Formula; Symmetry; Theory; Density of states within about 0.2 eV of the Fermi level [states/eV per atom]; Mean Fermi velocity [10⁵ m/s]
rock-salt SbSc; Fm3̄m; PBEsol; 0.181; 6.613